formula & space group & method & LaCo$_2$As$_2$–LaCo$_2$Sb$_2$ mixing energy (I4/mmm endmembers as reference) [meV per atom] & Hill-averaged Poisson ratio & longitudinal wave speed c$_L$ in a polycrystal [km/s] & transverse wave speed c$_T$ in a polycrystalline solid [km/s] & Debye temperature from elastic constants [K] \\
\hline
La$_2$Co$_4$Sb$_3$As & Amm2 & PBEsol & 2.368 & 0.289 & 4.684 & 2.553 & 317.9 \\